Na6Au7 [R-3m, no. 166] | r²SCAN | volume per atom: 20.9 A^3/atom
AgPd3S4 [Pm-3n, no. 223] | r²SCAN | net spin moment: 0.03 μB per atom